GaInP2 (100) in No. 31, t_film = 6.0 Å by PBEsol => nearest-neighbor distance averaged over all atoms 2.378 Å, film thickness (nucleus to nucleus) 4.547 Å, shortest nearest-neighbor distance 2.303 Å
LaNO4 (110) in No. 141, t_film = 7.5 Å by PBE => nearest-neighbor distance averaged over all atoms 1.571 Å, film thickness (nucleus to nucleus) 6.665 Å, shortest nearest-neighbor distance 1.328 Å
Au2In3Sn in R-3m, (10-11) surface, 4.0 Å film by PBEsol => nearest-neighbor distance averaged over all atoms 2.776 Å, film thickness (nucleus to nucleus) 3.261 Å, shortest nearest-neighbor distance 2.743 Å
MgSiO3, (100) thin film, ca. 10 Å thick, in the ordered crystal's own setting, outermost Si sites occupied by Ti by PBEsol => nearest-neighbor distance averaged over all atoms 1.823 Å, out-of-plane distance between the outermost atoms 9.482 Å, nearest-neighbor distance between a substituted site and the rest of the film 1.765 Å
ScCuAsCl in No. 160, free-standing 2D crystal, 1L nanosheet by PBE+D3(BJ) => nearest-neighbor distance averaged over all atoms 2.476 Å, out-of-plane distance between the outermost atoms 4.021 Å, lattice constant a 3.805 Å
Al2Ga3As3Sb2 (11-20) in No. 160, t_film = 6.2 Å by PBEsol => nearest-neighbor distance averaged over all atoms 2.492 Å, film thickness (nucleus to nucleus) 4.963 Å, shortest nearest-neighbor distance 2.429 Å
Ge5C3 (010) in No. 8, t_film = 6.7 Å by PBEsol => nearest-neighbor distance averaged over all atoms 1.855 Å, film thickness (nucleus to nucleus) 6.926 Å, shortest nearest-neighbor distance 1.313 Å
zinc-blende ZnS (110), t_film = 3.9 Å by PBE => nearest-neighbor distance averaged over all atoms 2.266 Å, film thickness (nucleus to nucleus) 2.206 Å, shortest nearest-neighbor distance 2.266 Å